First-principles data

r2SCAN+rVV10 run on amorphous Si3N4 surface with 4.3 NH2 nm⁻² and 4.3 NH nm⁻², MoO2Br2 adsorbed on a full inhibitor layer of acetylacetone (enol) (bound by Hacac + NH2* → C5H7O2* + NH3; 3.4 per nm²), slab cell with a surface area of 1.16 nm² (remark: one patch of a glass that a learned potential made; the slab has a lower form) finished: minimum Mo(molecule)–O(inhibitor) distance = 2.14 angstrom, vertical position of the precursor's Mo atom relative to the topmost non-hydrogen atom of the unperturbed layer, positive above = 0.8 angstrom, sum of the Bader net atomic charges over the adsorbed molecule = -0.16 e
r2SCAN+rVV10 run on amorphous SiO2 with 4.1 OH/nm², MoOF4 adsorbed on a full inhibitor layer of acetic acid (bound by AcOH + OH* → C2H3O2* + H2O; 3.4 per nm²), slab cell with a surface area of 1.45 nm² (remark: one patch of a glass that a learned potential made; the slab has a lower form) finished: minimum Mo(molecule)–O(inhibitor) distance = 2.29 angstrom, vertical position of the precursor's Mo atom relative to the topmost non-hydrogen atom of the unperturbed layer, positive above = -0.3 angstrom, sum of the Bader net atomic charges over the adsorbed molecule = -0.10 e